Simulation summary

Within r2SCANh, MgTiN₂ (R-3m) (remark: without LO-TO splitting) is found to have a top optical phonon of 710 cm-1.
The (121) facet of Y₃Pd₂Zn₉ (Immm) was studied in r2SCAN meta-GGA, where its work function equals 4.0 eV.
IrAuIn₄ (P4/mmm) was studied in r2SCAN meta-GGA, where its lowest plasma frequency of any direction equals 6.42 eV, its highest plasma frequency of any direction equals 6.81 eV, its plasma frequency along a equals 6.81 eV, its plasma frequency along b equals 6.81 eV, its plasma frequency along c equals 6.42 eV and its root-mean-square Fermi velocity equals 9.55 10⁵ m/s.
La₂Sn₃Bi₃ (Pmmm) was studied in r2SCAN+rVV10, for the best-conducting or the mean polarisation, where its energy of the lowest plasmon for the best-conducting or the mean polarisation equals 13.42 eV.